Calculated properties

When scheelite-type AsO₄Y is calculated with r2SCAN meta-GGA, the conduction-band effective mass is 0.50 m_e.
When Sb substituting for Zn in CdHg2ZnTe4 (P-42m) (1 in 4) is calculated with DFT-LDA (remark: doubtful: it includes the strain energy of another functional's geometry), the energy of substitution is 1.92 eV.
We ran r2SCAN meta-GGA on B on the C site (BC) (site 6 of 7) in C₇Hf₃Ta₄ (Cm) (1/21 substitution) and found that its lattice parameter a is 5.560 Å, its b-axis length is 3.211 Å, its lattice parameter c is 18.44 Å, its avg. dopant–NN distance (6 neighbors) is 2.297 Å and its volume change per atom is 0.438 %.
When As₂CuPtSr (P4/nmm) is calculated with r2SCAN+SOC, the density of states within about 0.4 eV of the Fermi energy is 0.269 states/eV per atom.
We ran DFT (PBEsol) on a thin film exposing the (112̄0) face of Bi₂HgSn (~9 Å slab cut parallel to {110} of the cubic parent structure, with Cd occupying the outermost Hg sites) and found that its WF is 4.31 eV.
When BiNb₂Pd₉ (P4/mmm) is calculated with r2SCAN+SOC, the density of states within about 0.4 eV of the Fermi energy is 0.662 states/eV per atom.
We ran MS-PBEl on Ag on the Ru site (Ag_Ru) in RuTa₆V (I4/mmm) (1/4 substitution) and found that its density of states within about 0.4 eV of the Fermi energy is 0.951 states/eV per atom.
We ran r2SCAN meta-GGA on a thin film exposing the (100) face of LaO₃V (thickness ≈ 8 Å, Se substituted for the outermost O) and found that its CBM depth below vacuum is 5.34 eV.
We ran r2SCAN+D4 on ordered AlP₀.₆Sb₀.₄ (Imm2) and found that its calculated largest gap near EF is 1.053 eV and its calculated E_LUMO − E_HOMO is 1.053 eV.
When AuGaSe₂ (I4̄2m) is calculated with HSE06 hybrid DFT, the cell volume per atom is 27.3 Å³/atom.
When a 2D slab of FGaS (Pnnm) (2-layer stack) is calculated with r2SCAN+D3(BJ), the cleavage energy Ecl is 0.42 J/m2.
We ran optB88-vdW on ordered MgS₀.₆Te₀.₂Se₀.₂ (Imm2) and found that its harmonic average of the effective mass of holes over crystal directions is 0.390 m_e.
We ran r2SCAN meta-GGA on a neutral P-site vacancy (VP) (4-fold site) in Ca₂P₃Pt₇Sc (I4̄m2) (26-atom host supercell) and found that its density of states within about 0.4 eV of the Fermi energy is 0.377 states/eV per atom.
We ran HSE06 hybrid DFT on BaSbTl(101̄0) surface (P6₃mc) (film thickness 12.6 Å) and found that its calculated direct gap Eg,dir is 0.798 eV.
When a neutral Rh-site vacancy (VRh) in Co₄Ga₅Rh (P4/mmm) (40-atom host supercell, chemical potentials taken from the elemental phases) is calculated with SOGGA (remark: doubtful: it includes the strain energy of another functional's geometry), the energy of formation is 1.59 eV.
When Co₂NiRu(112̄0) surface (R3m) (film thickness 6.3 Å) is calculated with r2SCAN meta-GGA, the magnetization M is 1.30 μB per atom.
When Ag₄Zn (C2/m) is calculated with HSE06 hybrid DFT, the density of states within about 0.4 eV of the Fermi energy is 0.231 states/eV per atom.
When La₃Pd₂Sn₄(010) surface (C2/m) (film thickness 4.7 Å) is calculated with r2SCAN+SOC, the WF is 3.09 eV.
We ran r2SCAN meta-GGA on Zr on the Pd site (ZrPd) in B2 CuPd (Pm3̄m) (1/16 substitution) and found that its energy of substitution is -1.55 eV.
When a neutral Se-on-S antisite (site 1 of 2) in MnGa2S2Se2 (P1) (35-atom cell) is calculated with r2SCAN meta-GGA, the net μ_spin per cell is 25 μB and the highest spin magnetic moment among all atomic sites is 4.363 μB.
When Si on the Ni site (SiNi) (site 1 of 2) in Ni₄O₈Sr (R3̄m) (1/8 substitution) is calculated with r2SCAN meta-GGA, the density of states within about 0.4 eV of the Fermi energy is 0.281 states/eV per atom, the DOS spin polarization near EF is 62.29 %, the net μ_spin per cell is 3.999 μB and the highest spin magnetic moment among all atomic sites is 1.625 μB.
We ran r2SCAN meta-GGA on ordered Hf₀.₅Zr₀.₅Pd₂In(112̄0) surface (P6̄m2) (film thickness 11.2 Å) and found that its calculated energy band gap is 0.00 eV.
When the (10-10) surface of LaPd2Ga (P63/mmc) (3.8 Å film) is calculated with DFT (PBEsol), the calculated energy band gap is 0.00 eV.
When the (010) surface of Mg2Ta2O7 (P-1) (15.4 Å film) is calculated with TASK, the ionization potential (IP) is 6.92 eV.
When La3Cu4AlIn3 (R3m) is calculated with PET-OMat-S (machine-learned potential), the ΔEf is -0.30 eV/atom.
We ran DFT (PBEsol) on AlCoMn₂ (P4mm) (remark: doubtful) and found that its softest optical mode frequency at q = 0 (negative if unstable) is 213.0 cm-1.
When ordered Mg₀.₅Cd₀.₅Se₀.₅Te₀.₅ (R3m) is calculated with r2SCAN meta-GGA, the conduction-band effective mass is 0.16 m_e.
We ran GAM on the (010) surface of Li3Tl2Br5 (C2/m) (8.3 Å film) and found that its CBM depth below vacuum is 2.61 eV.
We ran rVV10 on a 2D slab of ordered Hf₀.₂₅Zr₀.₂₅Ti₀.₅Se₂ (C2/m) (2-layer stack) and found that its density of states within about 0.2 eV of the Fermi energy is 0.164 states/eV per atom.
When Bi on the Si site (BiSi) (site 3 of 3) in Ca₂Pd₃PtSi₄ (C222) (1/12 substitution) is calculated with PET-OMAD-S (machine-learned potential), the energy of substitution is 1.21 eV.
We ran r2SCAN meta-GGA on a neutral Mg-on-Ir antisite (MgIr) in Ir₄MgY (F4̄3m) (24-atom host supercell, chemical potentials taken from the elemental phases) and found that its energy of formation is 0.02 eV.
We ran DFT (PBEsol) on AlGaInP₃ (Cc) and found that its harmonic average of the effective mass of holes over crystal directions is 0.242 m_e, its isotropic shear modulus μ (Hill approximation) is 42.53 GPa, its E_VRH is 108.2 GPa, its isotropic Poisson ratio (VRH) is 0.272 and its theoretical Vickers hardness (Hv, empirical model) is 6.422 GPa.